- Co(CO)3(NO)/C54-TiSi2(001), clean surface, coverage 0.64 per nm², reacted: split into CoC3O3 (on Si and Ti), N (on Si and Ti) and O (on Si and Ti), 1 Co-N and 1 N-O bonds opened: rev-vdW-DF2 (remark: not checked against measurements; the thin slab distorts; the surface is metastable, as it has a lower form; other products may be lower) reactive chemisorption energy, gas-phase reference (negative = exothermic) -7.49 eV
- a-InGaZnO4 (low density, 4.75 g/cc), In atom (with a share of the trapped electrons; neighbours O at 2.01, 2.18 and 2.21 Å; nearest metal In at 2.77 Å; 2.19 Å from the defect) at an O vacancy (charge 0; the missing O was bonded to 2 In and 1 Zn; nearest metals In at 2.1 Å, In at 2.2 Å, Zn at 2.5 Å, Zn at 2.8 Å and Zn at 3.6 Å): r²SCAN ΔSCF (remark: not checked against measurements; a learned potential made the glass) In 3d core-level binding energy shift relative to the In average in the defect-free film 0.08 eV
- HfI3 [P63/mcm, no. 193], r2SCAN lattice parameters and atomic positions: HSE06 + Boltzmann transport with a constant mean free path (remark: the same calculation in r2SCAN missed its lab check; without dispersion, so weakly bound layers or chains may lie too far apart; this method found a gap on its coarse mesh, which may be false; so anisotropic that a polycrystal's value can lie far from the mean; numerically unsure, as it hardly conducts in one direction) Hall carrier density at 295 K from the absolute value of the average Hall coefficient 0.00570 ×10²² cm⁻³
- bare NiAl(110), surface Al atom (bonded to 6 Ni and 3 Al, and to Cl and W of the adsorbate; 0.1 Å above the adsorbate-free surface's top heavy atom) beside reacted WCl6 (split into Cl4W (on Al and Ni) and 2 × Cl (on Al and Ni)), coverage 1.08 per nm²: RPBE ΔSCF on r²SCAN+rVV10 geometries (remark: its lab check passed, but had no case like this; its calibration, in a metal, may not carry over; other products may be lower) Al 2p3/2 binding energy (referenced to the Fermi level, calibrated to one measured line) 72.95 eV